DFT results

1. CeNF [R-3m]: r2SCAN+D3(BJ) calculated Eg^dir 1.222 eV
2. MgCdHg2Se4 [P3m1], P3m1 order with 30% unlike pairs: DFT-r2SCAN enthalpy of formation -0.67 eV per atom